[r2SCAN] β-silicon nitride, Se replacing N (Se_N), at the N site with 3 Si neighbors (average distance 1.73 Å), spin moment 1 μB in the +2 charge state and 0 μB in the +1 charge state, with the +1 charge state in a metastable structure (remark: one charge would lose its carrier to a band; such values missed their lab check): accepting-mode phonon energy ħΩ for charge state +2, along the +2/+1 configuration coordinate = 52 meV, Franck–Condon relaxation energy in charge state +1 after a vertical transition from charge state +2 = 0.73 eV, Huang–Rhys factor for lattice relaxation after the charge-state change +2 → +1, evaluated in charge state +1 = 10, accepting-mode phonon energy ħΩ for charge state +1, along the +2/+1 configuration coordinate = 60 meV, emission bandwidth at 0 K for electron capture by a center of charge +2 = 0.59 eV
[r2SCAN] baddeleyite-type hafnium oxide, Li replacing Hf (Li_Hf), spin state with total moment 3 μB for defect charge +2 and 2 μB for defect charge +1 (remark: the same atoms are lower as another defect; the spin is unsure; one charge would lose its carrier to a band; depends on the cell's size; such values missed their lab check): accepting-mode phonon energy ħΩ for charge state +2, along the +2/+1 configuration coordinate = 25 meV, Franck–Condon relaxation energy in charge state +1 after a vertical transition from charge state +2 = 0.37 eV, Huang–Rhys factor for lattice relaxation after the charge-state change +2 → +1, evaluated in charge state +1 = 6.2, accepting-mode phonon energy ħΩ for charge state +1, along the +2/+1 configuration coordinate = 31 meV, emission bandwidth at 0 K for electron capture by a center of charge +2 = 0.39 eV